In2AlPSb2 (I-4m2), (1 0 0)-oriented surface, 8.8 Å thick; DFT-HSE06; surface energy 0.52 J/m²